Simulation summary

Ba3SSe2 [P-6m2] | PBE+D3 | formation energy from the elements: -2.24 eV per atom
ZnCd2S2Se [P3m1] | LDA | formation energy from the elements: -0.68 eV per atom